Calculated properties

crystal, symmetry, functional, average DOS within approximately ±0.4 eV of the Fermi level [states/eV per atom]
Ge3Ga2Te6, R3m, DFT-LDA, 0.312
W3Hf2Si10, C2/m, r2SCAN meta-GGA, 0.245